1. K₂TaBiO₆ in P4/mmm: r²SCAN lowest zone-center optical phonon frequency (negative if imaginary) -129.7 cm^-1
2. Mg5CuO6 in P2/m: MACE-MPA-0 (machine-learned potential) lowest zone-center optical phonon frequency (negative if imaginary) 89.93 cm^-1
3. Mg₅Zn₂O₇ in C2/m, +3% [010] uniaxial strain: GGA-PBEsol lowest zone-center optical phonon frequency (negative if imaginary) 147.9 cm^-1, mean clamped-ion dielectric constant 3.792, direction-averaged n(0) 1.947
4. GaSbSe₂Te in R3m: PET-OMat-S+D3(BJ) (machine-learned potential) lowest zone-center optical phonon frequency (negative if imaginary) 43.36 cm^-1